Computed values

| Crystal | Symmetry | Case | Method | Remark | Result |
|---|---|---|---|---|---|
| Ti2Si3C5 | I-4m2 | - | DD-r²SCANH | - | calculated widest gap near the Fermi level 1.041 eV; calculated gap between filled and empty levels 1.041 eV |
| Na2Ti6O13 | C2/m | Cd substituting for Na, 1 in 4 | SOGGA11 | doubtful: it includes the strain energy of another functional's geometry | substitution energy 3.36 eV |
| CoPt2Ni | R-3m | - | PBEsol | - | lowest optical phonon at the zone centre (negative if imaginary) 63.19 cm⁻¹ |
| Si11C | P-4m2 | - | GFN1-xTB (tight binding) | - | density of states within about 0.4 eV of the Fermi level 0.074 states/eV per atom |
| α-BiFeO3 | - | Zn-for-Bi substitution (Zn(Bi)), 1/6 substitution | HSE06 | - | calculated widest gap near the Fermi level 2.389 eV; calculated gap between filled and empty levels 0.243 eV; net spin moment of the cell 1 μB; largest spin moment on one atom 4.105 μB |
| Hf3TiN4 | C2/m | C-for-N substitution (C(N)) (site 1 of 5), 1/24 substitution | PBEsol | - | substitution energy 1.58 eV |
| Sn2AsTe | P-3m1 | - | optB88-vdW | - | density of states within about 0.4 eV of the Fermi level 0.471 states/eV per atom |
| CrAl3 | - | slab cut parallel to the (0001) plane, roughly 9 Å in thickness, outermost Al sites occupied by Zn | PBEsol+DMFT | - | calculated band gap 0.00 eV |
| InAl3PAs3 | Pmm2 | neutral P on the In site (P(In)), 32-atom host supercell, chemical potentials taken from the elemental phases | r2SCAN | - | defect formation energy 2.55 eV |
| Rb2K2BeAs2 | R-3m | - | PET-OMAD-S (machine-learned potential) | - | lowest optical phonon at the zone centre (negative if imaginary) 32.44 cm⁻¹ |
| ZrTi2Al5 | C2/m | neutral Zr vacancy defect (Vac(Zr)), 32 atoms per supercell | PBEsol+DMFT | - | largest lasting moment of a d shell in the paramagnet 0.295 μB; largest instantaneous moment of a d shell 1.664 μB |
| SrNi2ZnF8(100) surface | Cmmm | 10.2 Å thin film | r²SCAN+rVV10 | - | largest spin moment on one atom 1.758 μB |
| Mg3Zn5CdSe9 | P31m | - | PET-MAD-S 1.6 (machine-learned potential) | - | transverse speed of sound in a polycrystal 2.243 km/s; elastic Debye temperature 257.1 K |
| VNi3RuSi3 | I212121 | - | PBEsol | - | volume 11.5 Å³/atom |
| Fe8Pt | I4/mmm | (100) surface, 17.1 Å film | r2SCAN | - | net moment 2.51 μB/atom |
| Ga8P2As3Sb3 | P3m1 | neutral Sb on the As site (Sb(As)) (site 2 of 3), 48 atoms per supercell | r²SCAN+rVV10 | - | calculated gap between filled and empty levels 0.000 eV |
| YPt2Sn | - | (10-10) film, about 12 Å thick, with Ni for the outermost Pt | optPBE-vdW | - | work function 3.65 eV |
| CaHgSn | P63mc | - | MS-B86bl | - | calculated band gap 0.00 eV |
| Ba2GaAsP | Pmmn | neutral As interstitial, 30-atom cell, from the pure elements | WC | doubtful: it includes the strain energy of another functional's geometry | defect formation energy 0.16 eV |
| V2W3N5 | Cm | - | AM05 | - | density of states within about 0.4 eV of the Fermi level 0.512 states/eV per atom |
| MgPbSe2 | R3m | (11-20) surface, 6.0 Å film | HSE06 | - | ionization energy 5.44 eV |
| Al2Si2O7(010) surface | P21/c | 4.7 Å thin film | PBEsol+D3(BJ) | doubtful: it includes the strain energy of another functional's geometry | surface energy 1.10 J/m2 |
| Pd3Cu | P63/mmc | (10-10) surface, 9.3 Å film | r2SCAN | - | surface energy 1.55 J/m2 |
| PdZrWSe6 | - | As-for-Se substitution (As(Se)) (site 4 of 6) in a sheet, 1/18 substitution | r2SCAN | doubtful: the result may have an error that comes from the set-up or the analysis | mean distance from the doped site to its 3 nearest neighbours 2.560 Å |
| CrP4 | - | slab cut parallel to the (001) plane, with a thickness of about 11 Å | LDA | - | net moment 0.09 μB/atom |
| U2SbN2(101) surface | I4/mmm | 10.9 Å thin film | LDA | - | surface energy 1.64 J/m2 |
| ZnSb2 | P21/c | - | vdW-DF2 | doubtful: it includes the strain energy of another functional's geometry | energy of formation 0.04 eV/atom |
| Hf2Ni2Zn3 | C2/m | (100) surface, 12.3 Å film | LDA | doubtful: it includes the strain energy of another functional's geometry | surface energy 2.56 J/m2 |
| Sc3CuAl2 | P4/mmm | (101) surface, 15.3 Å film | PBEsol | - | surface energy 1.71 J/m2 |
| Nb4Mo | - | (110) film, about 10 Å thick ({310} on the underlying cubic axes), with Ta for the outermost Nb | r2SCAN | - | density of states within about 0.2 eV of the Fermi level 0.967 states/eV per atom |
| NiTaO4 | I41md | - | N12-SX | - | calculated band gap 2.67 eV |
| PtAuGa2 | Pmc21 | - | optPBE-vdW | - | density of states within about 0.4 eV of the Fermi level 0.306 states/eV per atom |